First-principles data

DFT-LDA run on Pb2SnZnS4 (Pm), at 4 GPa finished: electron effective mass m* = 0.42 m_0
MVS run on orthorhombic Sc₄SiSe₃ (Cmmm) finished: density of states within about 0.2 eV of the Fermi energy = 0.419 states/eV per atom
r²SCAN run on La3Pd2 (I4/mmm), on the lattice of La3Cu2 finished: density of states within about 0.2 eV of the Fermi energy = 1.175 states/eV per atom
rVV10 run on triclinic C₁₈H₁₆Cl₂N₄O₂Se₂ (P1̄) finished: K0 = 14 GPa
non-SCC DFTB (tight binding) run on rutile-type SiO₂ finished: total energy with respect to the Fd3̄m structure = 135.4 meV/atom
PET-OMat-S (machine-learned potential) run on orthorhombic BaLi₂Pd (Cmcm) finished: ΔHf = -0.31 eV/atom
r2SCANh run on Lu2SeO5 (Aem2) finished: theoretical bandgap = 4.18 eV
HISS run on Fe3Cu2 (R-3m) (remark: not the ground state) finished: net magnetization = 1.74 μB/atom
r²SCAN run on monoclinic Y₅S₆ (C2/m), strained +3.38% in shear between [010] and [001] finished: density of states within about 0.4 eV of the Fermi energy = 0.352 states/eV per atom, strain energy = 3.946 meV/atom, shear component of the stress tensor = 1.652 GPa
r²SCAN run on tetragonal Nb₂Co₄AlGa (P4/mmm), P4/mmm ordering, 67% unlike pairs finished: average volume per atom = 13.2 A^3/atom
r2SCAN+D3(BJ) run on rhombohedral VTiNbS₆ (R3) (remark: doubtful: it includes the strain energy of another functional's geometry) finished: ΔHf = -1.32 eV/atom
GGA-PBEsol run on trigonal TlMgBiI₆ (P312) finished: c33 = 15.15 GPa, c44 = 6.99 GPa, Poisson's ratio (Hill) = 0.337, longitudinal wave speed cL in a polycrystal = 2.062 km/s, transverse elastic wave velocity in the polycrystal = 1.023 km/s, Debye temperature (elastic) = 98.60 K
HSE run on tetragonal Ba₂NiAs₂ (I4/mmm) finished: net magnetization = 0.40 μB/atom
WC run on monoclinic HfWO₅ (Pm), (001) biaxial strain, ε = -1% finished: theoretical min. direct gap = 1.702 eV
r²SCAN run on tetragonal La₂LuAg (I4/mmm) finished: ΔHf = -0.12 eV/atom
DFT-LDA run on trigonal Ba₃Y₂MoO₉ (P3̄m1) (remark: doubtful: it includes the strain energy of another functional's geometry) finished: ΔHf = -3.42 eV/atom
r²SCAN run on rhombohedral Pt₃Cu₄ (R3m), (101̄0) biaxial strain, ε = +3% finished: unit cell dimension c = 46.05 angstrom, D_calc = 14.32 g/cm³, average nearest-neighbor distance = 2.625 angstrom, shortest Pt–neighbor distance in the first coordination shell = 2.669 angstrom, distance from platinum to the furthest atom in its first coordination sphere = 2.977 angstrom, strain along the (101̄0) plane normal = -2.306 %
AM05 run on cubic Rb₃CoH₆ (Fm3̄m) finished: arithmetic mean of the Voigt and Reuss shear moduli = 15.68 GPa, VRH Young's modulus = 38.79 GPa, c11 = 47.97 GPa, c12 = 12.81 GPa, c44 = 14.53 GPa
r2SCAN+D3(BJ) run on TeI (P-1) finished: unit-cell edge length a = 4.205 angstrom, unit-cell edge length b = 8.120 angstrom, unit cell dimension c = 9.727 angstrom, D_calc = 5.397 g/cm³, average nearest-neighbor distance = 2.899 angstrom [experiment: TeI (β, C2/m): density 5.56 g/cm³ (single crystal, X-ray density, X-ray diffraction)]
MS1 run on cubic Pb₂FeSbO₆ (Fm3̄m) (remark: not the ground state; doubtful: the cell isn't fully relaxed) finished: average volume per atom = 12.5 A^3/atom
GGA-PBEsol run on cubic WIrCoCu (F4̄3m) (remark: without LO-TO splitting) finished: maximum zone-center phonon frequency (no LO-TO splitting) = 222 1/cm
HSE run on NiGeO2 (P1) finished: theoretical min. direct gap = 1.803 eV
PBE+U run on orthorhombic NaCrHfO₄ (Pmc2₁) finished: unit-cell edge length a = 3.124 angstrom, unit-cell edge length b = 11.04 angstrom, unit cell dimension c = 9.394 angstrom
GGA-PBEsol run on Ca3RuO6 (C2/m) finished: net magnetization = 0.20 μB/atom
r2SCAN+rVV10 run on trigonal W₂SnTe₄Se₂ (P3m1) finished: density of states within about 0.2 eV of the Fermi energy = 0.126 states/eV per atom
PBEsol+D3(BJ) run on monoclinic Cu₂InAlO₄ (P2/m), at a pressure of 4.5 GPa finished: mh* (harmonic average over directions) = 1.043 m_0
DFT-LDA run on tetragonal Ti₂Rh (I4/mmm), under uniaxial strain of -3% in the [001] direction finished: density of states within about 0.2 eV of the Fermi energy = 0.549 states/eV per atom, mean Fermi velocity ⟨vF⟩ = 3.742 10⁵ m/s
MACE-MPA-0 (machine-learned potential) run on tetragonal Ag₂CoAl₃ (P4/mmm) finished: c44 = 34.08 GPa, Poisson's ratio (Hill) = 0.346, longitudinal wave speed cL in a polycrystal = 4.842 km/s, transverse elastic wave velocity in the polycrystal = 2.347 km/s, Debye temperature (elastic) = 320.3 K
evGW@r2SCAN run on Si3H12AlN (R3m) finished: theoretical bandgap = 8.28 eV
MACE-MPA-0 (machine-learned potential) run on GdHO2 (P21/m) finished: average volume per atom = 11.9 A^3/atom
PET-OMat-S (machine-learned potential) run on monoclinic Ni₁₃Co₂ (C2/m) finished: average volume per atom = 10.8 A^3/atom
DFT-LDA run on tetragonal IrCu₅ (P4/mmm) finished: average volume per atom = 11.5 A^3/atom